We ran mBJ on beryllium diphosphide in P2_1/c, #14 and found that its theoretical energy band gap is 1.73 eV.

When Cu5NiPt4 in P4/mmm, #123 (-1% isotropic strain within the (001) plane) is calculated with r2SCAN meta-GGA, the reflectivity R(λ = 589 nm) is 66.66 %, the refractive index at 589 nm is 2.065, the extinction coefficient at 589 nm is 3.922, the refractive index at 193 nm is 1.337 and the extinction coefficient at 193 nm is 1.695.

When Ru3Si2Y in P6/mmm, #191 (+1% isotropic strain within the (10-10) plane) is calculated with DFT (PBEsol), the elastic strain energy is 3.142 meV atom⁻¹ and the ⟨σ∥⟩ (tension positive) is 3.126 GPa.

When Hg3Te7Zn4 in R3m, #160 (R3m atomic arrangement with 14% mixed pairs) is calculated with GW (G0W0 from r2SCAN), the theoretical energy band gap is 0.64 eV.

When AsBaClPb in Pmm2, #25 (fixed BaPbPCl cell) is calculated with BEEF-vdW (remark: doubtful), the mean carrier speed at the Fermi energy is 3.018 10⁵ m/s.

When FeNTi2 in P6_3/mmc, #194 (fixed Hf2FeN cell) is calculated with DFT-LDA, the magnetic moment per atom is 0.27 Bohr magnetons per atom.

When perovskite O3SrV (+1.5% axial strain along [110] at fixed cross-section) is calculated with DFT (PBEsol), the mean NN distance is 2.072 Å, the shortest O–neighbor distance in the first coordination shell is 1.908 Å and the maximum distance from O to its first-shell neighbors is 1.922 Å.

When Ba2Y2Sn2O in I4/mmm is calculated with DFT-LDA, the theoretical energy band gap is 0.00 eV.